First-principles data

Compound & Symmetry & Case & Method & Remark & Result & observed \\
\hline
Sc$_{2}$InAlN$_{4}$ & Pmmm & - & DFT (LDA) & - & hole mass (harmonic mean over directions) 0.383 m_e & - \\
Nb2V2CN3 & Cmmm & - & DFT-PBE & - & calculated band gap 0.00 eV & - \\
LiPSe$_{2}$ & Cm & - & DFT (r2SCAN) & - & calculated smallest direct gap 0.373 eV & - \\
BiAlPAs & P3m1 & with the lattice vectors of InAlPAs & TPSS & - & density of states within about 0.2 eV of the Fermi level 0.252 states/eV per atom; mean Fermi velocity 5.655 10⁵ m/s & - \\
LaFeO$_{3}$ & Pm$\bar{3}$m & with the lattice vectors of LaAlO$_{3}$ & DFT-PBE & - & net magnetic moment 0.55 μB/atom & unstrained LaFeO3 (orthorhombic perovskite, Pnma): saturation moment per atom 0.0088 μB (single crystal, in a saturating field, weak ferromagnetic moment of canted antiferromagnet) \\
Pb$_{2}$CdSe$_{3}$ & P$\bar{3}$m1 & - & DFT-PBE & - & bulk modulus 51 GPa & - \\
TaS$_{2}$ & - & sheet, biaxial in-plane strain ε = -1% & DFT-PBE & - & density of states within about 0.2 eV of the Fermi level 0.492 states/eV per atom; energy relative to the unstrained cell 2.583 meV/atom; mean in-plane stress, positive in tension -1.230 N/m & - \\
MoPtNi & Imm2 & - & PET-OMat-S (machine-learned potential) & - & formation energy -0.26 eV/atom & - \\
W$_{3}$MoS$_{8}$ & - & sheet, in-plane uniaxial ε = +2%, ⊥ shortest lattice translation & HSE06@PBE & - & electron affinity 3.66 eV & - \\
Sc$_{2}$Nb$_{2}$CN$_{3}$ & R$\bar{3}$m & -3% biaxial strain parallel to (0001), zero out-of-plane strain & DFT (LDA) & - & density of states within about 0.2 eV of the Fermi level 0.348 states/eV per atom & - \\
In$_{5}$AlN$_{6}$ & Cm & +1.5% [100] uniaxial strain & DFT (LDA) & - & calculated band gap 0.30 eV & - \\
WC-type NbN & - & -1.2% (10$\bar{1}$0) biaxial strain & PET-OMat-S (machine-learned potential) & without LO-TO splitting & highest zone-center phonon frequency 557 cm-1 & - \\
SiSn & C2/c & +1% (001) biaxial strain & DFT (r2SCAN) & - & volume 27.1 Å³/atom & - \\
YAl$_{2}$BN$_{4}$ & Pm & - & optB88-vdW & doubtful: it includes the strain energy of another functional's geometry & formation energy -1.24 eV/atom & - \\
WGeSi & Cmcm & -1.6% [100] uniaxial strain & DFT-PBE & - & density of states within about 0.2 eV of the Fermi level 0.150 states/eV per atom & - \\
ScAu$_{2}$ & I4/mmm & - & DFT-PBE & - & density of states within about 0.2 eV of the Fermi level 0.372 states/eV per atom; mean Fermi velocity 5.648 10⁵ m/s; Drude plasma energy (mean over directions) 4.487 eV; Drude plasma energy (in the basal plane) 4.611 eV; Drude plasma energy (along c) 4.230 eV; resistivity times mean free path, ρλ (mean over directions) 16.22 10⁻¹⁶ Ω m² & - \\